DFT results

| Formula | Symmetry | Case | Method | Cell volume per atom [A^3/atom] |
|---|---|---|---|---|
| Fe3Ni5 | R-3m | at 5 GPa | PBEsol | 10.4 |
| orthorhombic AgBiF₄ | Pmn2₁ | - | LAK | 14.7 |